1. EuZnGe (P6$_3$/mmc), (0001) surface plane, terminated by half a layer of Eu, with ZnGe beneath: r2SCAN electron work function 2.0 eV
2. DyCuPb (P63mc), (0001) surface, ending in Cu over Pb: r2SCAN electron work function 4.8 eV
3. Sr3TiRuO7 (I4mm), (103) surface, ending in TiO over O: r2SCAN electron work function 3.1 eV
4. TmNi4Cd(100) slab (F-43m), Cd termination above 2 Ni: r2SCAN electron work function 4.3 eV
5. Sr3Ag2Al7 (R-3m), (0001) surface, ending in Al over Sr: r2SCAN electron work function 3.3 eV
6. Sc$_3$HfAl$_8$ (R3m), (0001) surface plane, Sc-terminated, with Al, Sc, 3 Al and Sc beneath: r2SCAN electron work function 3.6 eV
7. BaZn$_{13}$ (Fm$\bar{3}$c), (111) surface plane, terminated by 3 Zn, with 3 Zn and Zn beneath: r2SCAN electron work function 4.0 eV
8. Y$_2$Ir$_3$Al (R$\bar{3}$m), (01$\bar{1}$2) surface plane, IrAl-terminated, with Y beneath: r2SCAN electron work function 4.2 eV
9. Y$_2$Pd$_5$Si$_2$ (P4/mmm), (001) surface plane, terminated by 2 Pd, with Si beneath: r2SCAN electron work function 4.2 eV
10. Zr$_2$FeNiIr$_2$Al$_2$ (P$\bar{4}$m2), (001) surface plane, ZrAl-terminated, with FeIr beneath: r2SCAN electron work function 3.5 eV
11. Mg2Si (Pnma), (101) surface, ending in MgSi over Mg: r2SCAN electron work function 3.8 eV
12. Cu$_3$Cr$_8$SnS$_{16}$ (R3m), (0001) surface plane, Cr-terminated, with Cu beneath: r2SCAN electron work function 4.0 eV
13. Sr$_2$AuGa$_7$ (P4mm), (100) surface plane, SrGa$_4$-terminated, with SrAuGa$_3$ beneath: r2SCAN electron work function 3.8 eV
14. Y5Sb4S (I4/m), (001) surface, ending in Y5Sb4S over Y5Sb4S: r2SCAN+rVV10 electron work function 3.6 eV
15. CrGe (P2$_1$3), (111) surface plane, Cr-terminated, with 2 Ge beneath: r2SCAN electron work function 4.1 eV
16. ErAgPb (P$\bar{6}$2m), (10$\bar{1}$0) surface plane, ErAgPb-terminated, with Ag beneath: r2SCAN electron work function 3.5 eV